Simulation summary

Li2HgSiO4 (Pc)
functional: a fit to the RPA's screening (on r2SCAN's bands)
screening wave vector: 1.35 Å⁻¹

CdBe3Te4 (I-42m)
functional: a fit to the RPA's screening (on r2SCAN's bands)
screening wave vector: 1.20 Å⁻¹